First-principles data

## La2Rh4Sn3As (P-4m2)
r2SCAN results
main component V_zz of the EFG tensor at La: -2.89 ×10²¹ V/m²
η_Q(La): 0.18
size of the La NMR quadrupolar coupling C_Q: 14.4 MHz
highest pure quadrupole resonance frequency of lanthanum: 3.07 MHz
main component V_zz of the EFG tensor at As: -7.87 ×10²¹ V/m²
η_Q(As): 0.00

## CaBa2Te2 (P4/mbm)
r2SCAN+rVV10 results
main component V_zz of the EFG tensor at Ba: -4.78 ×10²¹ V/m²
η_Q(Ba): 0.83
size of the Ba NMR quadrupolar coupling C_Q: 27.3 MHz
highest pure quadrupole resonance frequency of barium: 15.1 MHz
main component V_zz of the EFG tensor at Ca: -2.63 ×10²¹ V/m²
η_Q(Ca): 0.00